Calculated properties

transition-state theory on RPBE//r2SCAN+rVV10 predicts that the etch step (*Ge)GeF3 + HF(g) → *GeH + GeF4(g) (HF breaking the last Ge-Ge back bond; once the site has reacted with 2 F2) on Ge(110), with one F on each top Ge atom (1.36 nm² cell) (remark: r2SCAN+rVV10 missed its lab check on barriers) has a decadic logarithm of the barrier-crossing frequency per vacant site in s⁻¹ from the gas at 1 Torr and 25 °C of -34.3, a decadic logarithm of the barrier-crossing frequency per vacant site in s⁻¹ from the gas at 1 Torr and 250 °C of -18.4 and a decadic logarithm of the barrier-crossing frequency per vacant site in s⁻¹ from the gas at 1 Torr and 600 °C of -9.8.
transition-state theory on rev-vdW-DF2//r2SCAN+rVV10 predicts that the reaction O-Cu(hfac)* + H2O → O-Cu(OH)* + Hhfac (co-reactant's ligand exchange; following O-H* + Cu(hfac)2 → O-Cu(hfac)* + Hhfac; the grafted Cu is bonded to one O of the surface) on OH-terminated α-cristobalite SiO₂(101), 4.9 single SiOH/nm² (in-plane supercell area 1.63 nm²) (remark: r2SCAN+rVV10 missed its lab check on barriers; a higher saddle may lie on the way; the products lie above the transition state) has a log10 of the number of barrier crossings per second per free site from the gas at 1 Torr, 100 °C of -3.9, a log10 of the number of barrier crossings per second per free site from the gas at 1 Torr, 200 °C of -2.7, a log10 of the number of barrier crossings per second per free site from the gas at 1 Torr, 300 °C of -1.9, a log10 of the number of barrier crossings per second per free site from the gas at 1 Torr, 400 °C of -1.4, a log10 of the rate constant in s⁻¹ from the adsorbed state at 100 °C of -2.4 and a log10 of the rate constant in s⁻¹ from the adsorbed state at 200 °C of 0.8.
transition-state theory on r2SCAN+rVV10 predicts that the ligand transfer F* + HI → I* + HF, which hands I to a top Al atom (originally bonded to 2 O and 2 F) on amorphous Al₂O₃ with 7.2 F/nm² (1.11 nm² slab cell) (remark: this method missed its lab check on barriers; a lower path may exist; one patch of a glass that a learned potential made; the barrier may be largely the molecule's release from another site; the surface is metastable, as it has a lower form) has a common logarithm of the reaction frequency per free site in s⁻¹ at 150 °C, gas supplied at 1 Torr of -1.0, a common logarithm of the reaction frequency per free site in s⁻¹ at 250 °C, gas supplied at 1 Torr of -0.3, a common logarithm of the reaction frequency per free site in s⁻¹ at 350 °C, gas supplied at 1 Torr of 0.1, a log10 of the rate constant (s⁻¹) from the adsorbed state at 150 °C of 2.8, a log10 of the rate constant (s⁻¹) from the adsorbed state at 250 °C of 4.6 and a log10 of the rate constant (s⁻¹) from the adsorbed state at 350 °C of 5.8.
transition-state theory on HSE06-D3(BJ)//r2SCAN+rVV10 gives the reaction N-Si(SiCl3)Cl2* + NH2 → N-Si(SiCl3)Cl(NH2)* + Cl (ligand's substitution by a radical; following N-H* + Si2Cl6 → N-Si(SiCl3)Cl2* + HCl; the grafted Si is bonded to one NH of the surface; SiCl3 = trichlorosilyl) on β-Si₃N₄(0001) terminated with 6.0 NH₂ and 6.0 NH groups per nm² (A_cell = 1.50 nm²) (remark: not checked against measurements; a barrierless path may exist) a log10 of the number of barrier crossings per second per free site from the gas at 1 Torr and 100 °C of -2.6, a log10 of the number of barrier crossings per second per free site from the gas at 1 Torr and 200 °C of -1.6, a log10 of the number of barrier crossings per second per free site from the gas at 1 Torr and 300 °C of -1.0, a log10 of the number of barrier crossings per second per free site from the gas at 1 Torr and 400 °C of -0.5, a log₁₀(k/s⁻¹) from the initial state at 100 °C of 4.9 and a log₁₀(k/s⁻¹) from the initial state at 200 °C of 6.3.
transition-state theory on RPBE//r2SCAN+rVV10 predicts that the etch step (*GeH)(*Si)2Si(OH) + H2O(g) → (*GeH)(*Si)Si(OH)2 + *SiH (H2O breaking the Si-Si back bond) on Si₀.₅Ge₀.₅(100), OH-terminated Si and H-terminated Ge in each dimer, on alternate sides of the row (site Si initially bonded to O (1.66 Å), Si (2.35 Å), Si (2.37 Å) and Ge (2.47 Å), 1.22 nm² cell) (remark: r2SCAN+rVV10 missed its lab check on barriers; one random arrangement of the alloy) has a common logarithm of the reaction frequency per free site in s⁻¹ at 25 °C, gas supplied at 1 Torr of -24.1, a common logarithm of the reaction frequency per free site in s⁻¹ at 250 °C, gas supplied at 1 Torr of -13.1, a common logarithm of the reaction frequency per free site in s⁻¹ at 600 °C, gas supplied at 1 Torr of -7.1 and a log10 of the rate constant (s⁻¹) from the adsorbed state at 25 °C of -16.4.
transition-state theory on RPBE//r2SCAN+rVV10 predicts that the reaction SbH3(g) → SbH2* + H* (dissociative adsorption) at the two atoms of the upper terrace's last dimer (bare Si and bare Si) on otherwise H-covered Si(001)-2×1 with rebonded SB steps (4.73 nm² cell) (remark: r2SCAN+rVV10 missed its lab check on barriers; a barrierless path may exist; a lower path may exist) has a log10 of the number of barrier crossings per second per free site from the gas at 1 Torr, 400 °C of 0.8, a log10 of the number of barrier crossings per second per free site from the gas at 1 Torr, 600 °C of 1.3, a log10 of the number of barrier crossings per second per free site from the gas at 1 Torr, 800 °C of 1.6 and a log10 of the number of barrier crossings per second per free site from the gas at 1 Torr, 1000 °C of 1.8.
transition-state theory on rev-vdW-DF2//r2SCAN+rVV10 predicts that the reaction H2 → H* + H* (dissociative adsorption) on clean Au(111) (in-plane supercell area 1.16 nm²) (remark: r2SCAN+rVV10 missed its lab check on barriers) has a log10 of the number of barrier crossings per second per free site from the gas at 1 Torr, 100 °C of -7.2, a log10 of the number of barrier crossings per second per free site from the gas at 1 Torr, 200 °C of -4.7, a log10 of the number of barrier crossings per second per free site from the gas at 1 Torr, 300 °C of -3.1 and a log10 of the number of barrier crossings per second per free site from the gas at 1 Torr, 400 °C of -2.0.
transition-state theory on ωB97M-V//r2SCAN+rVV10 gives the reaction H(g) + CH3* → CH2* + H2(g) (abstraction by a radical) at a surface C atom on otherwise H-covered diamond(110) (a neighbouring C bears H, 1.07 nm² cell) (remark: r2SCAN+rVV10 missed its lab check on barriers) a log10 of the number of barrier crossings per second per free site from the gas at 1 Torr, 700 °C of 3.4, a log10 of the number of barrier crossings per second per free site from the gas at 1 Torr, 900 °C of 3.7 and a log10 of the number of barrier crossings per second per free site from the gas at 1 Torr, 1100 °C of 3.8.
transition-state theory on RPBE//r2SCAN+rVV10 gives the reaction Si2H6(g) → SiH3* + SiH3* (dissociative adsorption) at the two atoms of one dimer (bare As and bare As) on clean InAs(001)-β2(2×4) (the dimer is a top one, 2.96 nm² cell) (remark: r2SCAN+rVV10 missed its lab check on barriers) a log10 of the number of barrier crossings per second per free site from the gas at 1 Torr, 400 °C of -11.5, a log10 of the number of barrier crossings per second per free site from the gas at 1 Torr, 550 °C of -8.9 and a log10 of the number of barrier crossings per second per free site from the gas at 1 Torr, 700 °C of -7.1.
transition-state theory on RPBE//r2SCAN+rVV10 gives the etch step CH3Cl(g) → CH3 (on 1 As) + Cl (on 1 Ga) (CH3Cl breaking its C-Cl bond) on bare GaAs(110) (1.35 nm² cell) (remark: not checked against measurements) a decadic logarithm of the barrier-crossing frequency per vacant site in s⁻¹ from the gas at 1 Torr and 25 °C of -14.3, a decadic logarithm of the barrier-crossing frequency per vacant site in s⁻¹ from the gas at 1 Torr and 250 °C of -7.3 and a decadic logarithm of the barrier-crossing frequency per vacant site in s⁻¹ from the gas at 1 Torr and 600 °C of -3.4.
transition-state theory on RPBE//r2SCAN+rVV10 predicts that the etch step CHF3(g) → CHF2 (on 1 Ni) + F (on 3 Ni) (CHF3 breaking its C-F bond) on clean Ni(111) (0.83 nm² slab cell) (remark: not checked against measurements) has a common logarithm of the reaction frequency per free site in s⁻¹ at 25 °C, gas supplied at 1 Torr of -29.7, a common logarithm of the reaction frequency per free site in s⁻¹ at 250 °C, gas supplied at 1 Torr of -15.4 and a common logarithm of the reaction frequency per free site in s⁻¹ at 600 °C, gas supplied at 1 Torr of -7.6.
transition-state theory on HSE06-D3(BJ)//r2SCAN+rVV10 with a CCSD(T) cluster correction gives the etch step (*C)3Si• + NF3(g) → (*C)3SiF + NF2(g) (the dangling bond taking F from NF3) on 4H-SiC(0001) slab whose top-layer Si atoms are each capped with a single H (A_cell = 0.98 nm²) (remark: this method missed its lab check on barriers; on the hexagonally stacked one of this polytype's two terraces; semilocal DFT tends to lower or remove radicals' barriers) a decadic logarithm of the barrier-crossing frequency per vacant site in s⁻¹ from the gas at 1 Torr and 25 °C of -1.0, a decadic logarithm of the barrier-crossing frequency per vacant site in s⁻¹ from the gas at 1 Torr and 250 °C of 0.7, a decadic logarithm of the barrier-crossing frequency per vacant site in s⁻¹ from the gas at 1 Torr and 600 °C of 1.8 and a log10 of the rate constant in s⁻¹ for reaction from the adsorbed state at 25 °C of 7.5.